Computed values

| Formula | Symmetry | Case | Theory | Remark | Result |
|---|---|---|---|---|---|
| bare Ru(0001) | - | band of the Ru-F stretch of F bonded to Ru and W (2 modes per cell) at the reacting site after the step WF4* → WF3* + F* (earlier: WF6 dissociates at its bond to F, then the fragment gives F to the face), 1.0 nm² cell | r²SCAN+rVV10 | not checked against measurements; the product may have lower forms | IR intensity per cell with the field normal to the surface 7.9 km/mol |
| zinc-blende GaP | F-43m | Hg on Ga's site, charge 0, spin 1/2, about Cs symmetry, nucleus: P with 3 Ga at 2.33 to 2.34 Å and 1 Hg at 2.54 Å, with the most spin | DD-PBE0 on HSE06 geometries | probably depends on the cell's size; sensitive to the k-mesh | Voronoi spin population of the atom 0.160 electrons |
| iridium monosilicide | #62 | unsupported (101) film with a thickness of 1.25 nm, made, 18-atomic-layer slab, Ir-terminated on both sides, unrelaxed spacing of 0.21 Å to the subsurface Si layer | DFT (r2SCAN) | this method missed its lab check on elements' work functions; magnetic here, unlike the bulk, perhaps spuriously | work function 4.63 eV |
| Ga2O3 in the amorphous phase | - | O atom (bonded to 3 Ga; 2.68 Å from the defect) at an O vacancy holding two H (charge +2; as one H on metal and a hydroxyl; the missing O was bonded to 3 Ga; nearest metals Ga at 1.9 Å, Ga at 2.3 Å, Ga at 2.5 Å, Ga at 2.7 Å and Ga at 2.9 Å) | DFT (r2SCAN) | not checked against measurements; a learned potential made the glass; without the cell's charged background, about 0.2 eV higher per unit of positive charge; with the core hole its sign may differ | initial-state chemical shift of the O 1s binding energy from its mean in the defect-free film 0.69 eV; O 1s binding energy shift in the initial-state approximation, relative to the same atom without the defect 0.24 eV |
| initially bare α-quartz SiO2(0001), closed by siloxane bridges, after adsorbing 2.8 HF per nm² | - | removal of one surface atom as H2O(g), 1.44 nm² cell | r²SCAN+rVV10 | not checked against measurements; a rebuilt layer, which a real surface needn't reach; an upper bound | removal energy at the easiest site found, with any ligands taken from the surface 1.94 eV |
| intermetallic ScAl | #221 | unsupported (100) film with a thickness of 2.87 nm, made, 17-atomic-layer slab with two Al-terminated surfaces | PBEsol on rescaled r²SCAN geometries | this method missed its lab check on elements' work functions | work function 3.85 eV |
| MgO(100) (clean surface) | - | F atom (in F5W; bonded to W, and to Mg of the surface; one of 3 alike) of the adsorbed product of the step WF6 → WF5* + F*, adsorbate coverage of 0.71 per nm² | PBEsol ΔSCF on r²SCAN+rVV10 geometries | not checked against measurements; the product may have lower forms | F 1s BE shift (reference: F attached to W in WF6 vapor) -3.93 eV |
| conversion of HF and SiF3(SiH2PH2) to SiF4 and SiH3(PH2) in an aqueous medium | - | non-ionized species at 1 mol·L⁻¹ in pure water, solvent not modeled explicitly | LC-ωPBE-D3(BJ)/SMD//B3LYP-D4 | checked against only a few measurements; the continuum hydrates HF too weakly | ΔrG(25 °C) -114.5 kJ mol⁻¹ |
| wurtzite AlN | P63mc | Be on Al's site next to Ti on Al's site, charge -1, spin 1/2, about Cs symmetry, nucleus: Al with 4 N at 1.87 to 1.92 Å, 3.26 Å from the atom with the most spin, mean of 2 alike | r²SCAN on HSE06 geometries | - | Voronoi spin population of the atom 0.006 electrons |
| monoclinic ZrO2 | P21/c | Cl on O's site next to Nb on Zr's site, charge -1, spin 1/2, on the O site with 3 Zr at a mean 2.09 Å, about C1 symmetry, nucleus: Nb with 6 O at 2.12 to 2.34 Å and 1 Cl at 2.39 Å, part of the defect and with the most spin | PBEsol on HSE06 geometries | transition-metal guests' couplings missed their lab check; the orbital term is left out, and may be large | anisotropic hyperfine constant b of ⁹³Nb (A∥ = a + 2b) -70.5 MHz |
| amorphous phase of In-Ga-Zn-O with 2:3:1 cation stoichiometry | - | Ga atom (bonded to 4 O; 3.96 Å from the defect) at interstitial H (charge -1; as a hydroxyl; nearest metals Ga at 2.6 Å, Ga at 2.6 Å, Ga at 2.8 Å, Ga at 3.4 Å and Zn at 3.4 Å) | LAK on r²SCAN geometries | such values missed their lab check; a learned potential made the glass; it may ionize in a larger cell; metals trap two of the electrons, and in HSE06 such forms are almost never as stable as charge +1 | ⁷¹Ga C_Q 17.1 MHz |
| elementary step (CH3)2NNH2* → N(CH3)2* + NH2* on Mo(110) at an O precoverage of 10.7 nm⁻² | - | 1.12 nm² surface supercell | harmonic transition-state theory on rev-vdW-DF2 | this method missed its lab check on clean surfaces' barriers; the layer has a lower arrangement that the search missed; any barrier to entering the layer is left out | base-10 logarithm of the reaction probability per incident gas molecule at 300 °C, if not blocked by the layer 0.0 |